Calculated properties

Crystal	Space group	Theory	Formation energy [eV/atom]
orthorhombic SrErMn10	Pmmm	DFT (PBE)	0.24